formula, symmetry, functional, result
Mn₃Fe₂, No. 166, r²SCAN, magnetic moment 0.00 μB/atom
Fe₃Ni₈, No. 12, r²SCAN, mean Bader charge (Fe) 0.47 e; mean Bader charge (Ni) -0.17 e
Ca₆Au₅In, No. 65, r²SCAN, plasma frequency 4.81 eV; rms Fermi velocity 5.82 ×10⁵ m/s; resistivity times mean free path 13.8 ×10⁻¹⁶ Ω m²; lowest plasma frequency 4.25 eV; highest plasma frequency 5.53 eV; resistivity times mean free path along best axis 11.3 ×10⁻¹⁶ Ω m²
Sr₂Sb₂Te, No. 139, r²SCAN+rVV10, "electrons per atom (filled shells, Te 5p) 5.4; band centre from the Fermi level (filled shells, Te 5p) -2.71 eV"
CsIn2NpI6, R3, r²SCAN+rVV10, volume 48.2 Å³/atom
C₁₈H₁₈Cl₂N₂O₂, No. 2, r²SCAN+rVV10, mean Bader charge (C) 0.10 e; mean Bader charge (H) 0.20 e; mean Bader charge (O) -1.23 e; mean Bader charge (N) -1.20 e; mean Bader charge (Cl) -0.29 e
Nb₂Br₈Cl, No. 2, r²SCAN+rVV10, mean Bader charge (Nb) 2.06 e; mean Bader charge (Br) -0.44 e; mean Bader charge (Cl) -0.62 e
Y₅BiSb₄, No. 71, r²SCAN+rVV10, theoretical band gap 0.00 eV
TlCeTe₂, No. 166, r²SCAN+rVV10, nearest neighbours (Ce–Te) 3.20 Å; nearest neighbours (Tl–Te) 3.46 Å
CeCrOSe₂, No. 12, r²SCAN, states at the Fermi level 0.45 per eV per atom
Sc₆Fe₂Ru, No. 71, r²SCAN, formation energy -0.14 eV/atom
Mn₂FeN₂, No. 139, r²SCAN, field gradient Vzz (Mn) 2.95 ×10²¹ V/m²; field gradient's asymmetry (Mn) 0.00; quadrupole coupling size (Mn) 23.5 MHz; highest NQR line (Mn) 7.06 MHz; field gradient Vzz (Fe) -5.73 ×10²¹ V/m²; field gradient's asymmetry (Fe) 0.00
Ga7AlP8, F-43m, r²SCAN, gap slope with pressure -17.8 meV/GPa; theoretical gap slope with log volume 1.56 eV; hydrostatic bulk modulus 88.0 GPa
Sr₂Ni₃AgSb₄, No. 115, r²SCAN, nearest neighbours (Ni–Sb) 2.54 Å; nearest neighbours (Ag–Sb) 2.73 Å; nearest neighbours (Sr–Sb) 3.41 Å
Ti2VS6, P-1, r²SCAN+rVV10, bulk over shear modulus 1.40; longitudinal sound speed 4.89 km/s; transverse sound speed 2.96 km/s; mean sound speed 3.27 km/s; Debye temperature 366 K; minimum lattice thermal conductivity 0.85 W/(m K)
MnIrO₆, No. 5, r²SCAN+rVV10, formation energy -0.82 eV/atom
Sc₃Ag₄Si₄, No. 71, r²SCAN, "electrons per atom (filled shells, Sc 3d) 1.9; band centre from the Fermi level (filled shells, Sc 3d) -1.97 eV; electrons per atom (filled shells, Ag 4d) 9.7; band centre from the Fermi level (filled shells, Ag 4d) -5.89 eV; electrons per atom (filled shells, Si 3p) 3.4; band centre from the Fermi level (filled shells, Si 3p) -3.24 eV"
Sr₃Ga₂, No. 127, r²SCAN, theoretical band gap 0.00 eV
KEu(SeO₃)₂, No. 15, r²SCAN, theoretical band gap 0.41 eV
La₂Pd₃Al₅, No. 72, r²SCAN, states at the Fermi level 0.50 per eV per atom
FrAmS₂, No. 166, r²SCAN+rVV10, magnetisation 0.57 T; spin polarisation at Fermi level 100 %
Cs₂ReH₉, No. 189, r²SCAN, electron density of states mass 1.2 m_e; effective density of conduction states at 300 K 3.4e+19 per cm³; distance to the next conduction band 0.04 eV; hole mass 15 m_e; hole density of states mass 19 m_e; effective density of valence states at 300 K 2.1e+21 per cm³
Tl₂Ni(CN)₄, No. 14, r²SCAN, electron effective mass 0.87 m_e
BaCaF₅, No. 47, r²SCAN, resistivity times mean free path along worst axis 202 ×10⁻¹⁶ Ω m²; spin polarisation of current -100 %
CH₃NH₃SnI₃, No. 6, r²SCAN+rVV10, electron effective mass 0.23 m_e
K₃CeSb₂Te₆, No. 12, r²SCAN+rVV10, electron effective mass 4.70 m_e
RbMo3Se3, P63/m, r²SCAN, "electrons per atom (filled shells, Rb 4p) 6.0; band centre from the Fermi level (filled shells, Rb 4p) -12.37 eV; electrons per atom (filled shells, Mo 4d) 5.1; band centre from the Fermi level (filled shells, Mo 4d) -3.30 eV; electrons per atom (filled shells, Se 4p) 4.6; band centre from the Fermi level (filled shells, Se 4p) -4.06 eV"
CsMo₂O₃(PO₄)₂, No. 14, r²SCAN+U shifted to the HSE06 gap, theoretical onset above band gap 0.51 eV; onset of direct absorption at 10 per μm 4.11 eV; direct absorption at 589 nm 0.00 per μm; efficiency of an ideal solar cell 0.5 μm thick by direct absorption 4.1 %
body-centered cubic Nd, -, r²SCAN, mean Bader charge (Nd) 0.00 e
AgHg₂AlS₄, No. 121, r²SCAN, elastic constant (C11) 79.4 GPa; elastic constant (C12) 57.0 GPa; elastic constant (C13) 56.5 GPa; elastic constant (C33) 72.5 GPa; elastic constant (C44) 22.7 GPa; elastic constant (C66) 26.0 GPa
Sr₆CaZr(BO₃)₆, No. 148, r²SCAN, elastic constant (C11) 111 GPa; elastic constant (C12) 33.4 GPa; elastic constant (C13) 41.4 GPa; elastic constant (C33) 150 GPa; elastic constant (C44) 45.8 GPa; elastic constant (C14) -3.1 GPa
FrCoAlF6, Imma, r²SCAN+U shifted to the HSE06 gap, refractive index at 589 nm (along a) 1.51; refractive index at 589 nm (along b) 1.52; refractive index at 589 nm (along c) 1.51